1. 1T-HfS2 (space group P-3m1), tin replacing hafnium (Sn(Hf)): DD-RSH-CAM (remark: a charge may not be stable) lowest stable charge state -2 e
2. anosovite-type Ta3N5, copper at an interstitial site (Cu(i)): HSE06 (remark: a lower state may be missing; a further charge may be stable; this method missed its lab check) lowest stable charge state 0.00 e
3. baddeleyite-type HfO2, argon at an interstitial site (Ar(i)): DD-RSH-CAM (remark: the carriers may be the host's own; a lower state may be missing; a charge may not be stable; a further charge may be stable; this method missed its lab check) lowest stable charge state -1 e
4. ZnInGaO4 (space group R3m), calcium replacing indium (Ca(In)): DD-RSH-CAM (remark: a lower state may be missing; a further charge may be stable; this method missed its lab check) lowest stable charge state -1 e
5. 3C-GaP, cobalt replacing gallium (Co(Ga)): r²SCAN with HSE06 band edges (remark: a further charge may be stable; this method missed its lab check) lowest stable charge state -2 e
6. monoclinic Ga2O3, iron at an interstitial site (Fe(i)): DD-RSH-CAM (remark: a lower state may be missing; a further charge may be stable; this method missed its lab check) lowest stable charge state 0.00 e
7. c-BAs, nickel replacing boron (Ni(B)): HSE06 (remark: a charge may not be stable; this method missed its lab check) lowest stable charge state -2 e
8. 2H-MoS2 (space group P6_3/mmc), bromine replacing sulfur (Br(S)): HSE06 (remark: a charge may not be stable; this method missed its lab check) lowest stable charge state -1 e
9. anatase TiO2, germanium replacing titanium (Ge(Ti)): r²SCAN with HSE06 band edges lowest stable charge state 0.00 e
10. ordered Sc0.125Al0.875N (space group Cm), antimony replacing aluminum (Sb(Al)), chemically ordered alloy, 2a site, 4 N neighbors, mean bond length 1.91 Å: DD-RSH-CAM (remark: a charge may not be stable; a further charge may be stable) lowest stable charge state -4 e
11. 2H-WS2, chromium replacing tungsten (Cr(W)): DD-RSH-CAM (remark: a charge may not be stable; this method missed its lab check) lowest stable charge state -2 e
12. Al7BN8 (space group Cm), molybdenum replacing boron (Mo(B)), atomically ordered alloy: HSE06 (remark: a charge may not be stable; the carriers may be the host's own) lowest stable charge state -3 e
13. bixbyite In2O3 (space group Ia-3), silver replacing indium (Ag(In)), Wyckoff 24d, CN = 6 (O), d_avg = 2.19 Å: r²SCAN with HSE06 band edges lowest stable charge state -1 e
14. C (space group Fd-3m), substitutional fluorine impurity (F(C)): DD-RSH-CAM (remark: a charge may not be stable; a further charge may be stable) lowest stable charge state -1 e
15. zinc-blende InP (space group F-43m), interstitial Mo: r²SCAN+rVV10 with HSE06 band edges (remark: a lower state may be missing; a further charge may be stable) lowest stable charge state 0.00 e
16. zinc blende Ge0.5Si0.5, tantalum replacing germanium (Ta(Ge)): r²SCAN with HSE06 band edges lowest stable charge state -1 e